formula; symmetry; method; mean atomic volume [Å3/atom]
trigonal C8Cd3Si8; P-3m1; DFT (r2SCAN); 12
Rb2HfSe3; R-3; r2SCAN+rVV10; 30